1. Ti-doped polar orthorhombic ZrO$_{2}$ (Pca2₁) with Ti on 12.5% of cation sites, single-domain (001) epitaxial film at +2% in-plane biaxial strain, single Zr$_{28}$Ti$_{4}$O$_{64}$ SQS, 1 ∥ long axis, 3 ∥ polarization defined relative to the fluorite phase: r2SCAN+rVV10 (remark: not checked against measurements; the polar phase is strongly distorted) piezoelectric tensor element e33 -3.74 C m⁻², piezoelectric tensor element e31 -5.49 C m⁻², piezoelectric tensor element e32 -4.11 C m⁻², piezoelectric tensor element e15 -0.52 C m⁻², piezoelectric tensor element e24 0.50 C m⁻²
2. wurtzite AlN doped with 27.1% Sc on the cation sites, (0001) film, -1% biaxial strain, one Al$_{35}$Sc$_{13}$N$_{48}$ SQS, single-domain: r2SCAN+rVV10 clamped-ion contribution to the piezoelectric constant e33 -0.57 C m⁻², e33^int 2.50 C m⁻², clamped-ion elastic modulus C33 398 GPa
3. oxygen adatom on oxygen-precovered rhodium (211) (7.5 × 10¹⁴ preadsorbed atoms/cm²), A = 1.07 nm²: RPBE//rev-vdW-DF2 (remark: the same calculation in rev-vdW-DF2 missed its lab check on clean surfaces) formation energy relative to H$_{2}$O(g) and H$_{2}$(g) 1.46 eV, change in adsorption energy relative to the clean surface (positive = weaker binding) 1.09 eV
4. Sb on B's site in free-standing monolayer h-BN: rev-vdW-DF2 (remark: the conduction band edge is a weakly bound state; such values missed their lab check) transition level ε(0/1−) measured down from the CBM -0.24 eV
5. HfCl$_{4}$ adsorbed on the clean InP(110) surface, non-dissociative adsorption, θ = 0.68 nm⁻²: r2SCAN+rVV10 (remark: this method missed its lab check) adsorption energy (negative if bound) -1.49 eV
6. H-terminated Si(100)-(2×1), one H per dimer atom, etch step (*Si)2(*SiH)SiF + HF(g) → (*Si)2SiF2 + *SiH2 (HF breaking the Si-Si dimer bond; biaxially strained by -2%), cell area 1.14 nm²: ωB97M-V//r2SCAN+rVV10 (remark: r2SCAN+rVV10 missed its lab check on barriers) activation barrier relative to the adsorbed state 1.62 eV, transition-state energy relative to the separated reactants 1.25 eV, reverse activation barrier, E$_{a}$,rev 2.81 eV
7. GaP, cobalt dopant on a gallium site: hybrid DFT (HSE06) nearest-neighbour Co–P distance, charge state 0 2.32 Å, off-center displacement of Co (charge state 0) 0.02 Å, nearest-neighbour Co–P distance, charge state -1 2.31 Å, off-center displacement of Co (charge state -1) 0.03 Å, nearest-neighbour Co–P distance, charge state -2 2.26 Å, off-center displacement of Co (charge state -2) 0.11 Å
8. silyl-transfer reaction AlF$_{3}$ + SiH$_{2}$Cl$_{2}$ → Al(SiHCl$_{2}$)F$_{2}$ + HF in the gas phase: CCSD(T)//ωB97X-D3(BJ) (remark: not checked against measurements) 298 K reaction enthalpy 178.2 kJ/mol